First-principles data

We ran HSE06 on a missing La atom complexed with Sr substituting for La in hexagonal lanthana (remark: the host may rearrange around Sr_La–v_La(0); the host may rearrange around v_La(0)) and found that its Eb (> 0 is attractive) for Sr_{La}⁰ + v_{La}⁰ → (Sr_{La}-v_{La})⁰ is 1.20 eV.